DFT results

Q: What does DFT-PBEsol give for Zn3LaAl8 (space group P3m1)?
A: The heat of formation is 0.03 eV per atom.

Task: estimate the DFT-HSE06 result for Nb6PtAu (space group #200) (remark: doubtful: it includes the strain energy of another functional's geometry).
Answer: heat of formation -0.32 eV per atom

Task: estimate the DFT-HSE06 result for MgCu2In2S5 (space group #8).
Answer: heat of formation -0.81 eV per atom

Q: What does r²SCAN+rVV10 give for CdIn2SiAs4 (space group #121)?
A: The heat of formation is -0.27 eV per atom.